LuPd2Ge2 (I4/mmm) / r2SCAN+rVV10 / magnetic moment 0.00 Bohr magnetons per atom
Ga₂Be₅Cu₂Ni₃ (No. 107) / DFT-r2SCAN / magnetic moment 0.01 Bohr magnetons per atom